Task: estimate the HISS result for NaRuBi2O6(001) surface (space group No. 14) (16.0 Å thick film) (remark: not the ground state; doubtful: this k-mesh is coarse for a metal).
Answer: ionization energy 5.68 eV

Q: What does HSE06 hybrid DFT give for NiO (space group I4/mmm)?
A: The net magnetic moment is 1.00 μB/atom.

Q: What does rMS-RPBEl give for a substitutional palladium impurity at the iron site (Pd_Fe) (12-fold site) in Fe5Al8 (space group No. 217) (1 out of 10)?
A: The density of states within about 0.4 eV of the Fermi level is 0.410 states/eV per atom, the spin polarisation near the Fermi level is -45.33 %, the net spin moment of the cell is 14.14 μB and the largest spin moment on one atom is 2.093 μB.

Q: What does PET-OMAD-S (machine-learned potential) give for a neutral sulfur monovacancy (V_S) (2-fold site) in Ge2TeS2 (space group No. 9) (supercell size: 30 atoms, reference: pure elements)?
A: The formation energy is 1.16 eV.